Simulation summary

Cs3Tl(SO4)2 (space group P-3m1) by r2SCAN => electron mass (in the ab plane) 0.66 m_e, electron mass (along c) 0.54 m_e
K2SrPaSe4 (space group P2/m) by r2SCAN+rVV10 => electron mass (along b) 2.6 m_e, electron mass (at 17° from [101]) 14 m_e, electron mass (at 14° from [10−1]) 44 m_e
C9H8O4S (space group P-1) by r2SCAN+rVV10 => electron mass (along a) 1.3 m_e, electron mass (at 10° from c) 8.6 m_e
C14H21NO2S (space group P1) by r2SCAN+rVV10 => electron mass (at 2° from [110]) 3.1 m_e, electron mass (at 21° from [1−10]) 5.0 m_e, electron mass (at 3° from the normal to the ab plane) 32 m_e
BaYAgSe3 (space group P21/m) by r2SCAN+rVV10 => electron mass (along b) 0.31 m_e, electron mass (at 5° from a) 0.37 m_e, electron mass (at 5° from the normal to the ab plane) 2.5 m_e
YVO3 (space group P63cm) by r2SCAN+U => electron mass (in the ab plane) 1.6 m_e
2H-VSe2 by r2SCAN+rVV10 => electron mass (in the ab plane) 0.86 m_e, electron mass (along c) 48 m_e
InTiVI6 (space group C2) by r2SCAN+U+rVV10 => electron mass (at 2° from the normal to the ab plane) 3.5 m_e, electron mass (at 2° from a) 4.6 m_e, electron mass (along b) 11 m_e
Li2AgCl3 (space group Fdd2) by r2SCAN => electron mass (along a) 0.49 m_e, electron mass (along b) 0.51 m_e, electron mass (along c) 0.51 m_e
Sn2GeF6 (space group P-1) by r2SCAN => electron mass (at 20° from the normal to the bc plane) 0.43 m_e, electron mass (at 10° from [111]) 1.5 m_e, electron mass (at 6° from [01−1]) 2.9 m_e
AlAm2TaO6 (space group I4/m) by r2SCAN => electron mass (in the ab plane) 1.2 m_e, electron mass (along c) 0.72 m_e
FeAs2O4 (space group P42/mbc) by r2SCAN+U => electron mass (in the ab plane) 1.2 m_e, electron mass (along c) 0.86 m_e